vdW-DF2 predicts that vanadium at the Ti position in NiSb2Ti3Zr3 (space group P31m) (1/9 substitution) has a density of states within about 0.4 eV of the Fermi level of 1.044 states/eV per atom.
PBEsol+DMFT predicts that MgPt2Ni (space group P4/mmm) has a largest lasting moment of a d shell in the paramagnet of 0.419 μB and a largest instantaneous moment of a d shell of 1.033 μB.
rVV10 gives ordered ReSe0.5Te1.5 (space group P-1) a lowest optical phonon at the zone centre (negative if imaginary) of 87.85 cm⁻¹.
DFT-PBEsol predicts that the (0001) surface of Ni3Ge2 (space group R-3m) (6.1 Å film) has a density of states within about 0.2 eV of the Fermi level of 0.668 states/eV per atom.
WC predicts that Ba2Mg5Ag5 (space group Pmmm) has a density of states within about 0.4 eV of the Fermi level of 0.524 states/eV per atom.
DD-RSH-CAM gives Ga substituting for Ge (3-fold site) in ZrGe2N4 (space group R3m) (1 in 8) (remark: doubtful: the moment doesn't fit the electron count, so bands are partly filled on this k-mesh) a calculated widest gap near the Fermi level of 2.038 eV, a calculated gap between filled and empty levels of 0.000 eV, a net spin moment of the cell of 0.750 μB and a largest spin moment on one atom of 0.066 μB.
DFT-PBEsol predicts that a (001)-oriented Ag6Au5Sn surface (space group Immm) (12.3 Å slab) has a work function of 4.63 eV.
MACE-MPA-0 (machine-learned potential) predicts that a Va(Sn)× center (4-fold site) in Nb4Pt5Sn5 (space group I-4) (supercell size: 28 atoms, reference: pure elements) has a formation energy of 3.09 eV.